DFT results

## amorphous In-Ga-Zn oxide (In:Ga:Zn = 1:2:1), Zn atom (bonded to 4 O; to 5 O without the defect; 2.86 Å from the defect) at interstitial H (charge -1; as H on metal; nearest metals Ga at 1.6 Å, In at 2.1 Å, Zn at 2.9 Å, Zn at 3.4 Å and Zn at 3.4 Å)
HSE06 on r2SCAN geometries results
remark: such values missed their lab check; a learned potential made the glass; usually not the lowest form at this charge; includes a lasting rearrangement of the glass
quadrupole coupling C_Q of ⁶⁷Zn: -14.8 MHz

## α-cristobalite SiO2(101) with a surface Si-CH3 density of 4.9 nm⁻², etch step (*O)3Si(CH3) + HF(g) + HF(g) → (*O)2SiF(CH3) + *OH + HF(g) (HF breaking the Si-O back bond, with a second HF as the proton's relay), 1.63 nm² cell
RPBE//r2SCAN+rVV10 results
remark: not checked against measurements
co-adsorption energy of both molecules before reaction (negative if bound): -0.41 eV
reaction energy (from the separated reactants to the separated products): 1.20 eV
reaction energy (from the separated reactants to the separated products, at the best site found): -0.05 eV
reaction energy (from the separated reactants to the adsorbed products, before desorption): 1.26 eV

## RhAl (space group Pm-3m), vacancy-mediated migration of La, on Al's site, paired with a vacancy of Al
PBEsol on r2SCAN geometries results
remark: the same calculation in r2SCAN missed its lab check; an upper bound
activation energy of diffusion at a fixed vacancy concentration: 1.65 eV

## a-In–Ga–Zn–O with cation ratio In:Ga:Zn = 5:1:6, O atom (bonded to 1 In and 3 Zn; 2.83 Å from the defect) at an O vacancy with one H 2.5 Å away (charge -1; as H on metal; the missing O was bonded to 2 In and 2 Zn; the metals nearest to the vacant site are In at 1.6 Å, In at 1.9 Å, In at 2.5 Å, Zn at 2.5 Å and Zn at 2.8 Å)
DFT-r2SCAN results
remark: not checked against measurements; a learned potential made the glass; it may ionize in a larger cell; metals trap two of the electrons, and in HSE06 such forms are almost never as stable as charge +1; includes a lasting rearrangement of the glass; without the cell's charged background, about 0.2 eV higher per unit of positive charge; with the core hole its sign may differ
initial-state O 1s binding-energy shift (relative to its element's mean in the defect-free film): 0.52 eV
initial-state O 1s binding-energy shift (relative to the same atom without the defect): 0.20 eV

## ZrSiO4 (space group I41/amd), interstitial Mo
r2SCAN with HSE06 band edges results
remark: a lower state may be missing; an unsure finite-size correction
zero phonon line (electron capture at charge +3): 3.58 eV
relaxation energy (electron capture at charge +3): 0.94 eV
mean phonon energy (electron capture at charge +3): 76 meV
lower bound on the Huang Rhys factor (electron capture at charge +3): 12.4
classical barrier to nonradiative capture (electron capture at charge +3): 1.85 eV
emission width at 300 K (electron capture at charge +3): 0.66 eV

## Mo (space group Im-3m), Mo-site Cr at an edge dislocation with b ∥ ⟨100⟩, Burgers vector ⟨100⟩, line along ⟨011⟩, glide plane (011), one defect per 8.9 Å of line
DFT-PBEsol results
distance from Cr to its nearest atom (in the bulk): 2.68 Å
Löwdin charge of Cr (in the bulk): 0.32 e

## clean germanium (111) surface with a 2×2 array of adatoms, reaction Si4H10(g) → Si2H5* + Si2H5* (dissociative adsorption; Si2H5 goes to the Ge rest atom and Si2H5 to the Ge adatom) at an adatom and the nearest rest atom (bare Ge and bare Ge), 1.66 nm² cell
RPBE//r2SCAN+rVV10 results
remark: not checked against measurements
adsorption energy before reaction (negative if bound): 0.35 eV
reaction energy (from the separated reactants to the product): -0.34 eV

## freestanding (-111)-oriented monoclinic ZrO2 (P21/c) thin film with a thickness of 6 cation layers, bare, doped with 2 Dy for Zr and 1 O vacancy per 44 Å² cell, dopants in the second cation layer
one-shot HSE06 on r2SCAN+rVV10 orbitals and geometries results
remark: not checked against measurements; includes a move of the O vacancy to the surface; the k-mesh can miss a band edge; 4f levels left out
ionisation energy (face near the dopants): 7.20 eV
ionisation energy (far face): 7.59 eV
electron affinity (face near the dopants): 1.96 eV
electron affinity (far face): 2.36 eV
calculated band gap (counting any surface states): 5.23 eV

## GaN:Zn,Ge (12.5 and 12.5 cat%, respectively), layered hexagonal structure with the layers fixed flat, stress-free, one quasi-random Ga36Zn6Ge6N48 cell
DFT-PBEsol results
remark: the same calculation in HSE06 missed its lab check
calculated band gap (counting any defect levels): 0.66 eV

## h-BN (space group P63/mmc), N on B's site next to O on N's site, at the measured lattice, charge 0, spin 1/2, about Cs symmetry, nucleus: N with 2 N at 1.39 Å, part of the defect and with the most spin
DFT-HSE06 results
principal ¹⁴N hyperfine value (smallest in size): 0.70 MHz
principal ¹⁴N hyperfine value (middle in size): 2.23 MHz
principal ¹⁴N hyperfine value (largest in size): 124 MHz
core-polarization part of the isotropic ¹⁴N hyperfine coupling: -40.3 MHz

## CuAl2 (space group I4/mcm), freestanding (110) thin film (t = 3.11 nm), 29 atomic layers, both faces Al-terminated and cut 1.35 Å above the next Al layer, with 4.9 N atoms/nm² adsorbed in an ordered layer on the top face, 300 K, current along [001], by projection on atomic spheres
DFT-r2SCAN results
share of the ballistic conductance (layer 12 from the top, Al): 1.6 %
share of the ballistic conductance (layer 13 from the top, Al): 3.3 %
share of the ballistic conductance (layer 14 from the top, Al): 1.5 %
share of the ballistic conductance (layer 15 from the top, Cu): 7.7 %
share of the ballistic conductance (layer 16 from the top, Al): 1.6 %
share of the ballistic conductance (layer 17 from the top, Al): 3.4 %

## pristine (0001) facet of alpha-Al2O3, gain peak (mostly the symmetric C-H stretch of CH3 bonded to N) in the infrared difference spectrum (after less before, reacting groups only, field normal to the surface, 20 cm-1 line width) of the step SiMe2(NMe2)2 → SiMe2(NMe2)* + NMe2*, 1.4 nm² cell
r2SCAN+rVV10 results
remark: such values missed their lab check in r2SCAN+rVV10; other bonds also changed, which the equation doesn't show; the product may have lower forms
harmonic wavenumber: 3006 cm-1